Calculated properties

formula & symmetry & method & remark & formation energy referenced to the I4/m phases of Sr2HfZrO6 and Sr2HfZrS6 [meV per atom] \\
\hline
Sr2HfZrS5O & Cm & LDA & doubtful: the cell and its end members may not have kept one structure & 32.10 \\